Calculated properties

Calculations on Rb2LiNpCl6 (C2/m) with r2SCAN+rVV10 yield an E$_{form}$ of -2.35 eV/atom.
With DFT-r2SCAN, we obtain for Cs$_3$Au$_2$Br (cesium gold bromide) (P4/mmm, #123) an Au-site V$_{zz}$ of 0.189 ×10²¹ V/m², an EFG asymmetry parameter η at the Au site of 0.00, an unsigned quadrupole coupling constant (QCC) of Au of 2.50 MHz and a position of the highest-frequency peak in the gold NQR spectrum of 1.25 MHz.
Calculations on Cs4U3S10 (Cmcm) with r2SCAN+rVV10 yield an average Bader volume of Cs of 36.4 Å^3, an average Bader volume of U of 18.1 Å^3 and an average Bader volume of S of 31.0 Å^3.
Calculations on intermetallic Ni$_4$Pd$_2$Pt$_3$ (C2/m, #12) with r2SCAN+SOC yield a MAE/V of 3.15 MJ/m³, a MAE of 0.59 meV per magnetic atom, an anisotropy field B$_a$ of 16 T, a magnetic hardness parameter √(K/(μ₀M_s²)) of 3.91 and a theoretical (BH)_max of 52 kJ/m³.
With DFT-r2SCAN, we obtain for intermetallic Ba$_2$PdAuIn$_4$ (Amm2, #38) an Au-site V$_{zz}$ of 14.6 ×10²¹ V/m² and an EFG asymmetry parameter η at the Au site of 0.43.
With r2SCAN+rVV10 with HSE06 band edges, we obtain for the Nb$_{Te}$ defect in Te$_2$SO$_7$ (Pmn2$_1$, #31) (in the growth that favours it most) (remark: further charges may be stable) a formation energy in the +1 charge state with the Fermi level at the valence band maximum of -1.64 eV, a formation energy in the 0 charge state with the Fermi level at the valence band maximum of 1.63 eV, a formation energy in the -1 charge state with the Fermi level at the valence band maximum of 4.46 eV, a formation energy in the -2 charge state with the Fermi level at the valence band maximum of 7.94 eV and a formation energy in the -3 charge state with the Fermi level at the valence band maximum of 11.30 eV.
In the lab, CdSe (P63mc) shows a defect level above the valence band of 1.69 eV (for Ti, donor (0/+), substitutional on cation site). Calculations on Ti on Cd's site in wurtzite CdSe (P63mc) with DD-RSH-CAM yield a charge-state transition level (+1/+2) referenced to the VBM of 0.34 eV, a charge-state transition level (+1/+2) under the CBM of 1.77 eV, a charge-state transition level (0/+1) referenced to the VBM of 1.53 eV and a charge-state transition level (0/+1) under the CBM of 0.58 eV.
With DFT-r2SCAN, we obtain for the N$_{O}$ defect in indium-oxygen glass (40 at.% In and 60 at.% O) (mean over sites) (remark: the same calculation in HSE06 failed its lab check; a learned potential made the glass) a charge-state transition level (0/+1) referenced to the VBM of 0.86 eV, a charge-state transition level (−1/0) referenced to the VBM of 0.92 eV and a charge-state transition level (−1/+1) referenced to the VBM of 0.89 eV.
With DFT-r2SCAN, we obtain for Mn2IrS4 (P4122) an Ir-site V$_{zz}$ of -6.11 ×10²¹ V/m², an EFG asymmetry parameter η at the Ir site of 0.39, an unsigned quadrupole coupling constant (QCC) of Ir of 121 MHz and a position of the highest-frequency peak in the iridium NQR spectrum of 61.8 MHz.
Calculations on (O$_2$)RhF$_5$ (C2/m, #12) with r2SCAN+rVV10 yield a density of states at the Fermi energy of 0.74 per eV per atom.
Calculations on electrons in YWC2 (Pnma) with HSE06+SOC yield a thermopower at 600 K for a doping level of 1e+18 cm⁻³ of 1 μV/K, a thermopower at 600 K for a doping level of 1e+19 cm⁻³ of 1 μV/K, a thermopower at 600 K for a doping level of 1e+20 cm⁻³ of 1 μV/K and a thermopower at 600 K for a doping level of 1e+21 cm⁻³ of 1 μV/K.
With r2SCAN+SOC, we obtain for intermetallic Sc$_5$TiAl$_4$ (P4/mmm, #123) an orbital magnetic moment of titanium with spins along c of -0.014 μB and an orbital moment μ$_L$ of Ti for spins parallel to the a axis of -0.016 μB.
With DFT-r2SCAN, we obtain for MnSe (manganese selenide) (P6$_3$mc, #186) a √⟨u_c²⟩ of Mn at 298 K of 0.139 Å, a 298 K rms displacement ⟨u_⊥c²⟩^(1/2) of manganese atoms of 0.133 Å, a √⟨u_c²⟩ of Se at 298 K of 0.128 Å and a 298 K rms displacement ⟨u_⊥c²⟩^(1/2) of selenium atoms of 0.125 Å.
With r2SCAN+SOC, we obtain for RbMnZrSe$_3$ (rubidium manganese zirconium selenide) (Cmcm, #63) a MAE/V of 0.0012 MJ/m³ and a MAE of 0.0012 meV per magnetic atom.
Calculations on SrRhO3 (I4/mcm) with DFT-HSE06 yield a theoretical electronic band gap of 0.44 eV.
Calculations on BaNi(SO4)2 (C2/m) (at 300 K) with r2SCAN+U yield a median mean free path of heat-carrying phonons of 4.4 nm and a median heat-carrier lifetime of 2.0 ps.
With r2SCAN+rVV10 with HSE06 band edges, we obtain for the B$_{i}$ defect in BaB$_2$Se$_4$ (Cccm, #66) (in the growth that favours it most) (remark: further charges may be stable) a formation energy for E$_F$ in the middle of the band gap of 2.29 eV.
Calculations on intermetallic FePd$_{14}$Al (P4/mmm, #123) with r2SCAN+SOC yield an orbital magnetic moment of iron with spins along c of 0.055 μB and an orbital moment μ$_L$ of Fe for spins parallel to the a axis of 0.061 μB.
With r2SCAN+rVV10, we obtain for Ba$_3$Au$_2$Sb$_2$ (barium gold antimonide) (C2/m, #12) an Au-site V$_{zz}$ of 39.7 ×10²¹ V/m², an EFG asymmetry parameter η at the Au site of 0.06, an unsigned quadrupole coupling constant (QCC) of Au of 525 MHz and a position of the highest-frequency peak in the gold NQR spectrum of 263 MHz.
With r2SCAN with HSE06 band edges, we obtain for substitutional vanadium on the Nb site in Ba$_2$Nb$_2$O$_7$ (barium niobium oxide) (Cmc2$_1$, #36) (site 4a at 0 0.34 0.45, in the growth that favours it most) a formation energy for E$_F$ in the middle of the band gap of 0.99 eV.
Calculations on Sm2Zn(SO4)2(TeO3)2 (P-1) (at 300 K) with DFT-r2SCAN yield a κ$_L$ along a in a single 100 nm grain of 2.1 W/mK, a κ$_L$ along b in a single 100 nm grain of 1.4 W/mK and an intragranular κ$_{lat}$ along the c axis (grain size 100 nm) of 1.5 W/mK.
With r2SCAN+SOC, we obtain for intermetallic Mn$_4$Ni$_5$Zn (P4/mmm, #123) a MAE/V of -0.034 MJ/m³ and a MAE of -0.0029 meV per magnetic atom.
Calculations on the 197Au Mössbauer effect in Ac$_3$AuSiS$_7$ (P6$_3$, #173) with r2SCAN+rVV10 yield a quadrupole splitting (QS) at the Au site of 3.79 mm/s, an Au-site V$_{zz}$ of 35.7 ×10²¹ V/m² and an EFG asymmetry parameter η at the Au site of 0.00.
With r2SCAN+rVV10 with HSE06 band edges, we obtain for rhombohedral RbLaS2(10-11) on tetragonal Bi2O2Se(103) (remark: this method missed its lab check) a CBM of the film relative to the substrate of 1.93 eV.